First-principles data

[r2SCAN with HSE06 band edges] α-silicon nitride (space group P31c), S_N center, 6c Wyckoff site, 3 Si neighbors, mean distance 1.73 Å (remark: an unsure finite-size correction; a charge may not be stable; the host's gap may be too narrow; this method missed its lab check): triple acceptor level (3−/2−) above Ev = 5.22 eV, triple acceptor level (3−/2−) below Ec = 0.91 eV
[RPBE//rev-vdW-DF2] Cu(111) slab with a CH₃O adsorbate layer, in-plane cell area 0.9 nm²: E_f/adsorbate (mean) at 8.9 per nm², gas references CH₄, H₂O and H₂ = 2.10 eV, E_f/adsorbate (mean) at 10.0 per nm², gas references CH₄, H₂O and H₂ = 2.30 eV
[ωB97M-V//r2SCAN+rVV10 with a CCSD(T) cluster correction] low-cristobalite SiO₂(101) with 4.9 single silanol groups per square nanometre, reaction O-H* + Si(nPr)(OMe)3 → O-Si(OMe)3* + C3H8 (first ligand exchange), A = 1.63 nm² per surface cell (remark: r2SCAN+rVV10 missed its lab check on barriers; a higher saddle may lie on the way): activation barrier relative to the adsorbed state = 2.29 eV, apparent activation energy (TS relative to the separated reactants) = 1.12 eV, backward barrier from the adsorbed products = 3.28 eV
[r²SCAN] amorphous ternary oxide containing indium and zinc in a mole ratio of 1 to 1, O atom (bonded to 2 In and 2 Zn at 1.98 to 2.18 Å), quenched structure 3, no defects (remark: such values missed their lab check; a learned potential made the glass): oxygen-17 quadrupolar coupling C_Q = 3.57 MHz, η (EFG) = 0.88
[r²SCAN] amorphous In-Ga-Zn oxide (In:Ga:Zn = 1:1:4), In atom (neighbours O at 2.09, 2.11, 2.11, 2.16 and 2.22 Å; nearest metal Zn at 2.96 Å; 4.81 Å from the defect) at an O vacancy holding one H (charge 0; as H on metal; the missing O was bonded to 1 Ga and 2 Zn; nearest metals Ga at 1.8 Å, Zn at 1.9 Å, Zn at 2.1 Å, Zn at 3.2 Å and Zn at 3.2 Å) (remark: a learned potential made the glass; this form is never the stable one in HSE06): s contribution to the local spin moment in the PAW sphere = 0.003 electrons, on-site p spin magnetisation within the PAW radius = 0.002 electrons, d-projected spin population within the atomic PAW sphere = 0.001 electrons
[rev-vdW-DF2] surface reaction TiH(NH₂)F_ads → TiHF_ads + NH₂_ads at the N/Ti-terminated (100) surface of TiN (remark: this method puts whole depositions too far uphill): reaction energy at infinite separation of the adsorbed species = 1.46 eV
[r2SCAN + T-matrix and Boltzmann transport] zinc-blende boron phosphide (space group F-43m), Ge_B center, 1×10²⁰ cm⁻³ of defects in the +1 charge state, neglecting phonon-carrier scattering (remark: this method missed its lab check on dopants that give free carriers): kL (T = 300 K, boundary scattering length 20 nm) = 27.0 W/m-K, kL (T = 300 K, boundary scattering length 100 nm) = 59.1 W/m-K, kL (T = 300 K, boundary scattering length 1000 nm) = 98.4 W/m-K
[RPBE] Si adatom on Ni/Si-terminated fluorite NiSi2(331), unreconstructed surface, lowest-energy termination (remark: not checked against measurements; which defect holds an off-stoichiometry is unsure; this ideal face wouldn't be stable in equilibrium): effective formation energy (stoichiometric bulk reference, 300 °C) = 0.07 eV
[r2SCAN+rVV10] NMe3 adsorbed on hydroxylated α-Al2O3(0001), with 15.3 bridging OH per nm², coverage 0.73 × 10¹⁴ cm⁻², molecular state: surface deformation energy = 0.04 eV, ΔE_def of the adsorbate = 0.01 eV, adsorbate-surface interaction energy E_int at the adsorbed geometry = -0.70 eV, nonlocal correlation contribution to the adsorption energy (dispersion) = -0.28 eV
[optB88-vdW on rev-vdW-DF2 geometries] adsorbate-free monoclinic HfO₂(001) surface, ordered monolayer of the thiol C2H6S (R-SH → RS* + H*, R = ethyl, H* on a surface anion), areal density 3.79 nm⁻², 1-molecule supercell (remark: not checked against measurements): ΔE_rxn per molecule (vs uncoated surface + gas, negative if favourable) = -1.62 eV
[r2SCAN-D4//ωB97X-D3(BJ)] gas-phase oxidative addition Rh(EtCp) + HCl → RhH(EtCp)Cl (remark: the same calculation in ωB97M-V missed its lab check on transition metals' reaction enthalpies): enthalpy of reaction at 298 K = -245.0 kJ/mol
[ωB97X-D3(BJ)] gaseous Ti(OMe)4⁻, doublet, anion of: tetramethoxotitanium: zero-point vibrational energy (ZPVE) = 4.444 eV
[ωB97X-D3(BJ)] gaseous SiHF2Cl, name: chlorodifluorosilane: zero-point vibrational energy (ZPVE) = 0.458 eV, lowest harmonic vibrational frequency = 228 cm-1, maximum harmonic vibrational wavenumber = 2365 cm-1
[optB88-vdW//rev-vdW-DF2] Ir(C2H4)2Cp adsorbed on Ir(111) (remark: the same calculation in rev-vdW-DF2 missed its lab check on binding energies): harmonic free energy of adsorption at 10 Pa and 200 °C = 0.31 eV, harmonic free energy of adsorption at 10 Pa and 300 °C = 0.60 eV, harmonic free energy of adsorption at 10 Pa and 400 °C = 0.90 eV
[r2SCAN ΔSCF on r2SCAN+rVV10 geometries] Al(111) (clean surface), Cl atom (in Cl3MoO; bonded to Mo, and to Al of the surface; one of 3 alike) of the adsorbed product of the step MoOCl4 → MoOCl3* + Cl*, adsorbed at an areal density of 0.91/nm² (remark: its lab check passed, but had no case like this; the product may have lower forms): Cl 2p3/2 binding energy (referenced to the Fermi level, calibrated to one measured line) = 198.89 eV
[PBEsol ΔSCF on r2SCAN+rVV10 geometries] Mo(110) with half a monolayer of O adsorbed at three-fold hollows in a (2×1) pattern, O atom (bonded to H and S; donating an H bond to O) of intact adsorbed MeSO3H, adsorbed at an areal density of 0.89/nm² (remark: its lab check passed, but had no case like this; at best metastable, as a reacted form is lower): O 1s binding energy (referenced to the Fermi level, calibrated to one measured line) = 533.15 eV